titanium oxide (Ti8O15) (space group P1) by r²SCAN+U → hole effective mass along the b axis 9.8 m₀, effective mass of holes at 12° to the bc-plane normal 22 m₀
NiRbAsBr6 (space group P312) by r²SCAN+U+rVV10 → hole effective mass in the ab plane 5.5 m₀, hole mass parallel to the c-axis 21 m₀